Simulation summary

Calculations on a neutral Al vacancy (V_Al) (site 1 of 2) in ordered Sc0.4Al0.6N (space group Imm2, #44) (supercell size: 50 atoms, reference: pure elements) with PBEsol yield a formation energy of 9.20 eV.

Calculations on neutral interstitial Sr (Sr_i) in Sr3RhN3 (space group P63/m, #176) (supercell size: 28 atoms, reference: pure elements) with r2SCAN+SOC yield a formation energy of 1.65 eV.

Calculations on a neutral W vacancy (next to 3 Mo, 4 Ta and 7 W) in Ta2W4Mo (space group R-3m) (28-atom cell, from the pure elements) with SG4 (remark: doubtful: it includes the strain energy of another functional's geometry) yield a formation energy of 4.23 eV.

Calculations on a neutral La vacancy (V_La) in LaCoZn (space group P31m, #157) (supercell size: 27 atoms, reference: pure elements) with HSE06 (remark: doubtful: it includes the strain energy of another functional's geometry) yield a formation energy of 3.32 eV.

Calculations on a neutral Ti vacancy (V_Ti) in TiAgAl2 (space group P4/mmm, #123) (supercell size: 32 atoms, reference: pure elements) with HSE06 (remark: doubtful: it includes the strain energy of another functional's geometry) yield a formation energy of 2.13 eV.

Calculations on a neutral Ta vacancy (site 1 of 3) in Ta5Mo4Fe (space group P4/mmm) (40-atom cell, from the pure elements) with SOGGA11 (remark: doubtful: it includes the strain energy of another functional's geometry) yield a formation energy of 4.09 eV.

With LDA, we obtain for a neutral Mg-on-Hf antisite (site 1 of 2) in MgHf4S8 (space group C2/m) (26-atom cell, from the pure elements) (remark: doubtful: it includes the strain energy of another functional's geometry) a formation energy of 0.98 eV.

With PET-MAD-S 1.6 (machine-learned potential), we obtain for a neutral N vacancy (V_N) (site 3 of 3) in ScHf4N5 (space group R-3m, #166) (supercell size: 30 atoms, reference: pure elements) a formation energy of 4.18 eV.

Calculations on a neutral Si vacancy (V_Si) (site 3 of 9) in ordered Ge0.4375Si0.5625 (space group Cm, #8) (48-atom supercell, Si-rich conditions) with revTPSS (remark: doubtful: it includes the strain energy of another functional's geometry) yield a formation energy of 2.80 eV.

Calculations on a neutral Ti vacancy (site 3 of 3) in Ti5C3P2 (space group R-3m) (40-atom cell, from the pure elements) with PBEsol yield a formation energy of 6.14 eV.

With HSE06, we obtain for a neutral Nb vacancy (V_Nb) (site 2 of 3) in Nb5Mo3 (space group P4/mmm, #123) (32-atom supercell, Nb-rich conditions) (remark: doubtful: it includes the strain energy of another functional's geometry) a formation energy of 4.41 eV.

Calculations on a neutral K vacancy (V_K) (site 1 of 2) in KTcCl3 (space group Cc, #9) (supercell size: 40 atoms, reference: pure elements) with r2SCAN yield a formation energy of 3.39 eV.

With mBEEF, we obtain for a neutral S-on-Te antisite (site 1 of 3) in Cd6STe5 (space group C222) (24-atom cell, from the pure elements) (remark: doubtful: it includes the strain energy of another functional's geometry) a formation energy of -0.20 eV.

Calculations on a neutral Se vacancy (next to 2 Cd and 2 Zn) in Cd3ZnSSe3 (space group Amm2) (32-atom cell, from the pure elements) with rev-vdW-DF2 (remark: doubtful: it includes the strain energy of another functional's geometry) yield a formation energy of 2.80 eV.

With LDA, we obtain for neutral antisite In on the Zr sublattice (In_Zr) in ZrIn6 (space group Fm-3m, #225) (28-atom supercell, In-rich conditions) a formation energy of 1.24 eV.

Calculations on a neutral Mg vacancy (V_Mg) (site 2 of 2) in ordered Mg0.5Cd0.25Zn0.25O (space group P4/mmm, #123) (supercell size: 32 atoms, reference: pure elements) with PBEsol (remark: doubtful) yield a formation energy of 6.91 eV.